Simulation summary

At the DFT (r2SCAN) level, Ga4C [R-3m] (+1% biaxial strain in the (0001) plane) shows a computed band gap of 0.00 eV.